Computed values

ZnMgSi2N4(110) surface (Pc) was studied in r²SCAN, where its surface energy γ equals 2.1 J/m^2.

skutterudite Ir2Sn3Se3 was studied in r²SCAN+rVV10, where its volumetric mass density equals 8.95 g/cm3, its energy relative to competing phases equals -58 meV atom⁻¹ and its cohesive energy equals 4.74 eV/atom. When Ir2Sn3Se3 (R-3) is measured, the density is 9.054 g/cm³ (rhombohedral, calculated from X-ray cell).